Simulation summary

## Ca2GeH2 (space group #139)
r2SCAN+rVV10 results
volume per atom: 17.1 Å³/atom

## SrAg2Tl (space group #51)
DFT (r2SCAN) results
calculated density: 8.26 g/cm3
E_compound − E_competing phases: 23 meV/atom
crystal binding energy relative to isolated atoms: 2.68 eV atom⁻¹
density of states at the Fermi level: 0.40 per eV per atom